Relaxed structures from a DFT study of interstitial H near the interface of Al2O3 on Al0.25Ga0.75N(0001)

They can include metastable forms and reference structures, such as a clean host or a free molecule. Learned potentials proposed many of the starting structures, and made any amorphous part.

A periodic cell (Al142Ga112H9N150O158, net moment 1 μB), relaxed in HSE06:
571
Lattice="11.037 11.47 0 -11.92 11.47 0 -0.3357 -0.4538 23.5157" pbc="T T T"
N -8.433 12.356 0.018
N 3.046 12.358 0.017
N -6.344 14.646 0.038
N 5.13 14.651 0.047
N 2.526 3.997 0.113
N -0.538 4.793 0.108
N -3.642 5.496 0.072
N 0.799 10.091 0.068
N 2.084 15.47 0.122
N -0.973 16.265 0.12
N -4.082 16.966 0.073
N 0.356 21.562 0.067
N 0.353 1.683 0.205
N 4.707 6.291 0.201
N -4.561 8.594 0.19
N 6.916 8.594 0.19
N 3.945 9.336 0.247
N -0.088 13.153 0.207
N -3.199 13.868 0.157
N 8.277 13.869 0.156
N 4.264 17.762 0.209
N 1.731 7.082 0.275
N -1.44 7.845 0.33
N -7.535 9.33 0.257
N -2.367 10.922 0.331
N 9.11 10.923 0.331
N -5.388 11.633 0.323
N 6.09 11.636 0.322
N 1.289 18.553 0.286
N -1.884 19.315 0.33
Al -6.75 12.928 0.728
Al 4.727 12.931 0.73
Ga -9.741 13.65 0.725
Ga 1.738 13.651 0.726
Ga -4.575 15.189 0.689
Ga 6.901 15.19 0.69
Ga -1.008 3.006 0.752
Ga 1.213 5.253 0.789
Ga -1.912 6 0.808
Ga -4.945 6.765 0.783
Al 3.484 7.58 0.834
Ga -8.917 10.625 0.761
Ga 2.563 10.626 0.76
Ga -0.525 11.339 0.811
Ga -1.447 14.476 0.755
Ga -7.602 15.933 0.756
Ga 3.874 15.936 0.77
Ga 0.776 16.726 0.807
Ga -2.354 17.471 0.811
Ga -5.388 18.234 0.782
Ga -0.968 22.81 0.81
Ga 0.354 8.351 0.857
Ga -2.815 9.094 0.901
Ga 8.661 9.094 0.901
Al -5.818 9.836 0.864
Al 5.66 9.839 0.862
Al -3.64 12.189 0.885
Al 7.837 12.19 0.884
Al 3.04 19.045 0.85
Ga -0.091 19.824 0.856
N -0.973 2.967 2.707
N 4.321 4.478 2.71
N 1.209 5.295 2.736
N -4.964 6.8 2.739
N 6.513 6.799 2.739
N 3.399 7.588 2.714
N 5.656 9.895 2.749
N -8.934 10.669 2.723
N 2.544 10.675 2.722
N -6.754 12.861 2.674
N 4.723 12.866 2.676
N -9.773 13.639 2.702
N 1.706 13.642 2.703
N -1.409 14.44 2.709
N -4.525 15.196 2.69
N 6.949 15.197 2.691
N 3.867 15.962 2.73
N 2.95 19.032 2.738
N -1.878 6.015 2.764
N 0.393 8.302 2.799
N -2.759 9.09 2.818
N 8.718 9.091 2.818
N -5.825 9.89 2.751
N -0.535 11.37 2.755
N 10.942 11.371 2.753
N -3.684 12.153 2.763
N 7.794 12.153 2.763
N 0.791 16.774 2.761
N -2.315 17.484 2.766
N -0.055 19.778 2.797
Ga 2.543 3.981 3.337
Ga 4.737 6.284 3.348
Ga -7.617 9.367 3.348
Ga 3.864 9.376 3.344
Al -5.423 11.652 3.339
Al 6.055 11.656 3.339
Al -8.483 12.402 3.337
Al 2.995 12.405 3.337
Ga -6.283 14.66 3.317
Ga 5.19 14.665 3.32
Ga 2.101 15.448 3.346
Ga 0.359 1.699 3.354
Ga -0.544 4.745 3.377
Ga -3.656 5.504 3.358
Al 1.69 7.032 3.374
Ga -1.413 7.805 3.382
Ga -4.531 8.579 3.406
Ga 6.945 8.579 3.406
Ga 0.805 10.113 3.398
Ga -2.32 10.889 3.394
Ga 9.157 10.89 3.393
Ga -0.081 13.168 3.355
Ga -3.189 13.946 3.354
Ga 8.285 13.946 3.354
Ga -0.977 16.218 3.381
Ga -4.096 16.973 3.358
Ga 4.304 17.755 3.353
Al 1.234 18.516 3.376
Ga -1.858 19.277 3.383
Ga 0.362 21.587 3.399
H 2.957 5.799 4.252
N -5.402 11.649 5.241
N 6.076 11.65 5.241
N 0.306 1.719 5.314
N -2.7 2.476 5.314
N 2.535 3.961 5.312
N -0.557 4.706 5.34
N -3.672 5.545 5.313
N -6.688 6.314 5.312
N 4.808 6.321 5.329
N 1.648 7.048 5.295
N -1.452 7.839 5.335
N -7.643 9.386 5.3
N 3.836 9.39 5.299
N -10.657 10.127 5.345
N 0.82 10.132 5.345
N -2.31 10.84 5.348
N 9.169 10.84 5.346
N -8.518 12.364 5.256
N 2.959 12.369 5.256
N -0.132 13.194 5.314
N -3.14 13.947 5.315
N -6.278 14.684 5.279
N 5.199 14.685 5.28
N 2.099 15.447 5.299
N -0.995 16.177 5.342
N -4.108 17.014 5.314
N 1.22 18.506 5.276
N -1.888 19.309 5.335
N -4.495 8.563 5.358
N 6.988 8.566 5.358
Al -0.979 2.957 5.946
Ga -4.068 3.734 5.916
Ga 4.32 4.503 5.897
Ga -1.879 6.027 5.921
Al -4.952 6.806 5.91
Al 6.541 6.811 5.916
Ga -8.053 7.582 5.915
Ga 3.429 7.59 5.925
Ga 0.33 8.341 5.945
Al -2.751 9.087 5.931
Al 8.733 9.088 5.931
Ga -5.851 9.869 5.913
Ga 5.63 9.87 5.913
Al -8.93 10.63 5.924
Al 2.547 10.634 5.924
Ga -3.638 12.151 5.924
Ga 7.841 12.151 5.924
Ga -6.748 12.899 5.9
Ga 4.731 12.9 5.9
Ga 1.652 13.664 5.945
Al -1.419 14.429 5.946
Ga -4.508 15.204 5.917
Ga 3.875 15.977 5.89
Ga 0.779 16.724 5.95
Ga -2.316 17.496 5.922
Ga -0.097 19.797 5.936
Ga -0.094 -0.082 5.962
Ga 2.089 2.178 5.951
Ga 1.212 5.25 5.959
Ga -0.535 11.393 5.962
N 4.269 4.497 7.836
N -4.947 6.808 7.798
N 6.537 6.81 7.803
N -2.728 9.101 7.828
N 8.753 9.101 7.828
N -8.913 10.608 7.826
N 2.565 10.609 7.826
N 3.827 15.967 7.832
N -0.059 -0.05 7.921
N 2.056 2.226 7.928
N -0.981 2.906 7.858
N -4.042 3.702 7.87
N 1.249 5.227 7.932
N -1.862 6.013 7.864
N -8.047 7.623 7.869
N 3.432 7.625 7.875
N 0.344 8.32 7.892
N -5.895 9.878 7.861
N 5.584 9.878 7.862
N -0.5 11.422 7.921
N -3.637 12.177 7.884
N 7.842 12.177 7.884
N -6.762 12.917 7.852
N 4.717 12.917 7.852
N 1.615 13.699 7.924
N -1.422 14.377 7.858
N -4.484 15.172 7.87
N 0.809 16.697 7.927
N -2.301 17.483 7.864
N -0.094 19.787 7.886
Ga -6.721 6.299 8.414
Ga 4.76 6.3 8.415
Ga -4.519 8.62 8.437
Ga 6.962 8.622 8.44
Ga -6.293 14.706 8.44
Ga 5.184 14.707 8.438
Al 0.328 1.689 8.544
Al -2.731 2.45 8.458
Al 2.571 3.969 8.48
Ga -0.575 4.719 8.507
Ga -3.639 5.524 8.466
Ga 1.677 7.056 8.508
Ga -1.425 7.795 8.507
Al -7.623 9.379 8.467
Al 3.856 9.382 8.47
Ga -10.67 10.096 8.536
Ga 0.808 10.099 8.538
Ga -2.285 10.888 8.499
Ga 9.194 10.888 8.5
Ga -5.42 11.664 8.501
Ga 6.058 11.664 8.501
Ga -8.524 12.391 8.511
Ga 2.953 12.394 8.509
Al -0.112 13.162 8.542
Al -3.172 13.921 8.458
Al 2.13 15.441 8.479
Ga -1.013 16.19 8.504
Ga -4.077 16.994 8.469
Ga 1.237 18.524 8.506
Ga -1.862 19.265 8.504
N -2.702 2.472 10.342
N -6.709 6.28 10.334
N 4.771 6.28 10.335
N -3.143 13.943 10.342
N 2.652 3.981 10.391
N -3.668 5.538 10.416
N -4.54 8.7 10.372
N 6.94 8.701 10.374
N -7.624 9.415 10.365
N 3.855 9.416 10.367
N -2.263 10.885 10.447
N 9.216 10.885 10.447
N -6.316 14.741 10.377
N 5.162 14.742 10.375
N 2.211 15.452 10.39
N -4.108 17.008 10.418
N 0.303 1.683 10.496
N -0.603 4.7 10.477
N 1.694 7.03 10.482
N -1.417 7.761 10.454
N -10.627 10.045 10.502
N 0.851 10.046 10.503
N -5.458 11.678 10.463
N 6.02 11.678 10.463
N -8.552 12.362 10.481
N 2.926 12.363 10.479
N -0.137 13.154 10.495
N -1.044 16.17 10.476
N 1.253 18.5 10.481
N -1.857 19.231 10.452
Ga -4.074 3.717 10.916
Ga 1.234 5.201 10.89
Ga -4.515 15.187 10.917
Ga 0.793 16.671 10.89
Al -1.021 2.934 11.042
Al 4.384 4.563 10.986
Ga -4.974 6.868 10.958
Ga 6.505 6.868 10.959
Ga -7.982 7.598 10.97
Ga 3.497 7.599 10.97
Ga -2.731 9.109 11
Ga 8.749 9.109 11
Al -5.885 9.91 10.986
Al 5.595 9.91 10.988
Ga -6.796 12.985 11.027
Ga 4.682 12.985 11.026
Al -1.462 14.404 11.041
Al 3.942 16.033 10.985
Ga 2.085 2.231 11.066
Ga 0.34 8.257 11.145
Al -8.924 10.602 11.11
Al 2.554 10.603 11.111
Ga -3.637 12.16 11.054
Ga 7.841 12.161 11.054
Ga 1.644 13.702 11.065
Ga -0.101 19.726 11.144
Ga -1.941 6.012 11.171
Ga -11.978 11.287 11.183
Ga -0.5 11.288 11.183
Ga -2.381 17.482 11.171
H -3.599 12.19 12.594
H 7.879 12.19 12.594
O 1.156 4.99 12.72
O -4.871 7.351 12.722
O 6.607 7.35 12.723
O -6.145 9.908 12.727
O 5.335 9.908 12.728
O -4.584 14.836 12.75
O 6.894 14.837 12.748
O 0.714 16.461 12.72
O -7.595 7.481 12.771
O 3.883 7.481 12.772
O -2.403 8.96 12.822
O -7.18 13.491 12.846
O 4.298 13.492 12.845
O -7.183 16.23 12.753
O 4.296 16.231 12.751
O -2.844 20.429 12.822
O -1.073 2.977 12.868
O -8.885 10.787 12.907
O 2.594 10.788 12.907
O -1.514 14.448 12.868
O 1.879 2.428 12.989
O -2.472 6.113 13.007
O 0.239 7.874 13.048
O -0.238 10.728 12.99
O 1.438 13.899 12.989
O -2.913 17.583 13.006
O -0.202 19.344 13.047
O -0.679 22.197 12.989
Al -3.314 7.648 13.557
Al -6.227 14.852 13.628
Al 5.251 14.852 13.626
Al -3.755 19.118 13.557
Al -2.722 2.849 13.748
Al 0.512 3.561 13.666
Al -6.149 8.295 13.692
Al 5.329 8.294 13.693
Al -3.162 14.319 13.749
Al 0.071 15.032 13.666
Al 3.998 6.041 13.796
Al 0.838 6.371 13.785
Al -7.311 10.735 13.834
Al 4.167 10.734 13.834
Al 3.557 17.511 13.796
Al 0.397 17.841 13.785
Al -0.897 9.194 13.944
Al -1.338 20.664 13.945
Al -8.592 13.629 13.984
Al 2.886 13.629 13.983
Al -10.335 11.151 14.19
Al 1.143 11.152 14.19
O -0.364 5.356 14.597
O 2.414 6.169 14.647
O -3.223 12.749 14.622
O 8.255 12.748 14.622
O -0.805 16.826 14.597
O 1.973 17.639 14.647
Al -2.144 5.705 14.795
O -4.505 8.561 14.752
O 6.974 8.561 14.752
O -6.368 11.869 14.816
O 5.109 11.869 14.815
O -7.764 14.993 14.848
O 3.715 14.994 14.846
Al -2.586 17.175 14.795
O -6.368 6.78 14.911
O 5.111 6.78 14.912
O -7.227 9.306 14.866
O 4.251 9.306 14.866
O -2.452 3.955 15.049
O -1.882 7.601 14.989
O -8.812 12.153 14.992
O 2.666 12.154 14.992
O -2.893 15.425 15.049
O -2.323 19.071 14.989
O 0.447 0.797 15.068
O 0.751 9.647 15.123
O -1.993 10.194 15.115
O 9.486 10.194 15.114
O 0.006 12.268 15.067
O -5.221 14.379 15.083
O 6.257 14.379 15.082
O 0.309 21.116 15.123
Al -1.746 11.916 15.26
Al 9.733 11.916 15.259
O 0.843 3.35 15.399
Al -4.867 12.552 15.434
Al 6.611 12.552 15.433
O 0.402 14.821 15.399
O -3.953 5.851 15.534
O -4.394 17.321 15.534
Al -3.462 9.54 15.837
Al 8.017 9.54 15.837
Al -4.962 7.239 16.006
Al 6.516 7.239 16.006
Al -3.973 4.137 16.182
Al -4.414 15.607 16.182
Al -0.117 4.74 16.328
Al -0.558 16.211 16.328
Al 2.361 6.345 16.418
O -4.198 11.008 16.404
O 7.28 11.008 16.403
Al -7.398 12.22 16.354
Al 4.08 12.221 16.354
Al 1.92 17.816 16.418
Al 0.553 1.929 16.558
Al -7.445 9.026 16.554
Al 4.033 9.027 16.555
Al 0.112 13.4 16.557
Al -7.563 15.324 16.59
Al 3.915 15.325 16.588
O -8.96 8.098 16.728
O 2.518 8.098 16.729
O -1.164 1.286 16.779
O -1.728 5.688 16.818
Al 0.991 9.105 16.772
O -1.605 12.756 16.779
O -2.169 17.16 16.819
Al 0.55 20.574 16.772
O 0.746 6.138 16.867
Al -1.832 7.468 16.91
O 0.305 17.61 16.867
Al -2.273 18.94 16.909
O -3.488 8.173 16.979
O -5.76 12.8 17.034
O 5.718 12.8 17.033
O -3.93 19.643 16.979
O -8.097 13.729 17.138
O 3.381 13.731 17.136
O -6.165 7.944 17.222
O 5.312 7.944 17.222
O -5.986 15.882 17.233
O 5.492 15.882 17.232
O 3.273 5.11 17.289
O -0.671 8.773 17.302
O -7.522 10.656 17.298
O 3.955 10.658 17.297
O 2.831 16.58 17.288
O -1.112 20.244 17.302
O -0.202 3.412 17.554
O -0.644 14.882 17.554
O -2.984 3.702 17.667
O -3.425 15.173 17.667
Al -4.75 11.75 17.927
Al 6.728 11.75 17.927
Al -1.865 2.384 17.953
O -10.41 12.797 18.001
O 1.07 12.798 18
Al -2.305 13.854 17.953
O -9.915 9.801 18.361
O 1.563 9.803 18.361
Al -2.399 5.243 18.559
O -3.428 12.571 18.647
O 8.049 12.571 18.647
Al -2.838 16.714 18.559
Al -8.652 13.703 18.817
Al 2.821 13.704 18.813
O -1.754 7.108 18.86
Al -6.414 7.584 18.944
Al 5.064 7.584 18.945
O -2.195 18.582 18.862
Al -1.197 9.213 18.974
Al -1.64 20.68 18.976
O -5.575 10.703 19.087
O 5.902 10.703 19.086
Al -10.399 11.383 19.101
Al 1.08 11.385 19.101
Al -6.031 16.015 19.054
Al 5.445 16.016 19.052
O 2.106 3.59 19.218
Al 2.924 5.22 19.243
O -2.794 10.016 19.221
O 8.683 10.016 19.221
Al -7.395 10.567 19.213
Al 4.082 10.57 19.212
O -0.634 10.926 19.183
O 1.662 15.062 19.217
Al 2.483 16.69 19.245
O -1.076 22.393 19.185
Al 0.276 3.361 19.336
O 4.647 5.92 19.303
O -7.74 8.73 19.263
O 3.738 8.731 19.263
Al -0.167 14.835 19.338
O 4.205 17.391 19.302
O 1.68 6.562 19.358
O 1.24 18.033 19.359
O -0.925 2.062 19.481
O -0.839 4.838 19.503
Al 1.939 8.366 19.526
O -8.524 11.991 19.469
O 2.953 11.995 19.469
O -1.366 13.534 19.483
O -7.134 14.663 19.532
O 4.341 14.666 19.532
O -1.278 16.313 19.499
Al 1.499 19.836 19.528
O -3.954 5.119 19.576
Al -2.075 11.863 19.568
Al 9.402 11.861 19.567
O -4.392 16.588 19.577
Al -0.189 6.572 19.694
Al -4.371 9.603 19.73
Al 7.106 9.604 19.729
Al -0.629 18.043 19.695
O -4.993 8.016 19.813
O 6.487 8.015 19.811
O 0.113 8.427 19.956
O -0.327 19.897 19.958
O -10.339 11.121 21.019
O 1.139 11.122 21.02
O 0.54 3.526 21.217
O 3.04 5.037 21.172
O -7.5 10.527 21.191
O 3.978 10.531 21.187
O -5.209 13.472 21.224
O 6.261 13.47 21.228
O 0.1 14.999 21.221
O 2.598 16.508 21.176
O -9.436 8.586 21.347
O 2.042 8.588 21.344
O -2.635 11.996 21.293
O 8.839 11.996 21.292
O -8.519 13.668 21.425
O 2.957 13.671 21.429
Al -6.699 14.323 21.419
Al 4.774 14.326 21.419
O -6.133 16.148 21.422
O 5.342 16.149 21.426
O -2.557 3.763 21.476
Al -3.898 5.043 21.516
O -0.674 6.286 21.457
O -4.248 9.672 21.5
O 7.228 9.673 21.499
Al -8.742 11.841 21.549
Al 2.736 11.844 21.549
O -2.992 15.236 21.481
Al -4.337 16.513 21.516
O -1.115 17.756 21.459
O -3.469 6.841 21.61
O -6.664 7.556 21.603
O 4.815 7.557 21.599
O -1.46 9.195 21.629
Al 0.47 9.518 21.632
O -3.911 18.311 21.61
O -1.904 20.665 21.628
Al 0.028 20.987 21.631
Al 2.235 3.552 21.744
Al -0.898 4.461 21.704
Al -1.335 15.934 21.717
Al 4.462 5.811 21.849
Al -4.862 7.991 21.76
Al 6.616 7.991 21.759
Al -3.595 13.507 21.777
Al 7.877 13.506 21.776
Al 1.792 15.025 21.752
Al -7.815 8.921 21.905
Al 3.664 8.924 21.898
Al 4.019 17.281 21.857
Al -1.858 7.457 22.019
Al -2.737 10.393 22.027
Al 8.74 10.393 22.027
Al -2.301 18.928 22.019
H 0.01 1.207 22.702
H -0.431 12.677 22.703
H 1.361 6.657 22.773
H -5.694 11.158 22.815
H 5.782 11.164 22.814
H 0.923 18.123 22.783
